Calculated properties

indium zinc oxide (amorphous, 2 In per 1 Zn), In atom (bonded to 5 O; 2.67 Å from the defect) at interstitial H (charge -1; as a hydroxyl; nearest metals Zn at 2.5 Å, Zn at 2.6 Å, Zn at 2.6 Å, In at 2.7 Å and In at 2.8 Å) by HSE06 on r²SCAN geometries (remark: such values missed their lab check, which had only other elements; a learned potential made the glass; it may ionize in a larger cell; metals trap two of the electrons, and in HSE06 such forms are almost never as stable as charge +1) => ¹¹⁵In nuclear quadrupole coupling constant (C_Q) -129 MHz
gallium zinc oxide (amorphous, 1 Ga per 5 Zn), O atom (bonded to 1 Ga and 2 Zn; 3.37 Å from the defect) at an O vacancy holding two H (charge +2; as one H on metal and a hydroxyl; the missing O was bonded to 2 Ga and 1 Zn; nearest metals Ga at 1.7 Å, Zn at 2.0 Å, Ga at 2.9 Å, Zn at 3.0 Å and Ga at 3.3 Å) by r2SCAN (remark: not checked against measurements; a learned potential made the glass; without the cell's charged background, about 0.2 eV higher per unit of positive charge; with the core hole its sign may differ) => initial-state O 1s binding energy relative to the average for oxygen in the defect-free film -0.26 eV, O 1s binding energy shift in the initial-state approximation, relative to the same atom without the defect 0.15 eV